Th2N2ClF (R3m, no. 160) | DFT-PBEsol (remark: doubtful: the cell and its end members may not have kept one structure) | excess enthalpy over a mechanical mixture of R-3m ThNF and R-3m ThNCl: 17.11 meV per atom